Simulation summary

crystal  symmetry  theory  volume per atom [Å^3/atom]
MgPdSi  Pnma  DFT (r2SCAN)  16.1